Simulation summary

| Crystal | Symmetry | Case | Theory | Near-Fermi-level density of states (DOS, window half-width ≈ 0.2 eV) [states/eV per atom] |
|---|---|---|---|---|
| monoclinic La4RhIn(001) surface | C2/c, #15 | d_slab = 5.6 Å | HSE06 | 0.849 |
| Mg2RhNiSb2 | Ibam | (010) surface, 12.4 Å film | PBEsol | 0.658 |
| rhombohedral Ga3AlP2Sb2 | R3m, #160 | - | BEEF-vdW | 0.035 |
| tetragonal Nb2Co(101) surface | I4/mcm, #140 | d_slab = 9.6 Å | MS-B86bl | 1.103 |